First-principles data

Crystal; System; Method; Remark; Quadrupole interaction constant C_Q of the ⁷¹Ga nucleus [MHz]
amorphous In-Ga-O with In:Ga = 1:2; "Ga atom (bonded to 4 O; to 5 O without the defect; 2.33 Å from the defect) at an O vacancy with two H 3.5 and 4.1 Å away (charge 0; as two H on metals; the missing O was bonded to 1 In and 2 Ga; the metals nearest to the vacant site are Ga at 2.0 Å, In at 2.0 Å, Ga at 2.3 Å, In at 3.0 Å and In at 3.5 Å)"; HSE06 on r2SCAN geometries; "such values missed their lab check; a learned potential made the glass"; 28.2